Computed values

formula	case	functional	remark	reaction energy (from the separated reactants to the separated products) [eV]
pristine (10-10) facet of hexagonal wurtzite ZnO	etch step *Zn + *OH + HBr(g) → *Zn-Br + H2O(g) (HBr turning OH into H2O; once the site has reacted with 1 HBr), 1.34 nm² surface cell	RPBE//r²SCAN+rVV10	not checked against measurements	-0.23